Simulation summary

According to MACE-MPA-0 (machine-learned potential), YAlO₃ in No. 167 (4 GPa) has an enthalpy relative to the R32 phase of -224.7 meV atom⁻¹.